At the DFT-r2SCAN level, Ir2MgSn2 [P-3m1] ((11-20)-plane biaxial strain: +1.5%, cell clamped out of plane) (remark: without LO-TO splitting) shows a maximum zone-center phonon frequency (no LO-TO splitting) of 285 cm-1. At the rVV10 level, Li2ReBr4Cl2 [P-1] (remark: not the ground state) shows a net spin moment of 0.33 μ_B/atom.